First-principles data

DFT-r2SCAN predicts that Ag on Si's site next to interstitial H in diamond cubic Si (Fd-3m) (net spin 1 μB at charge +1 and 2 μB at charge 0) (remark: the spin is unsure) has a mass-weighted atomic displacement between the relaxed +1 and 0 charge states of 1.81 amu^½ Å and a largest atomic displacement between the +1 and 0 charge states of 0.12 Å.